Crystal; Case; Method; net spin magnetization summed over all Mg sites [electrons]; net spin magnetization summed over all O sites [electrons]; net spin magnetization summed over all P sites [electrons]
magnesium monoxide (MgO); substitutional phosphorus impurity at the oxygen site, defect charge +1, electronic spin 1, close to trigonal D_3d symmetry; PBEsol on HSE06 geometries; 0.25; 0.71; 1.04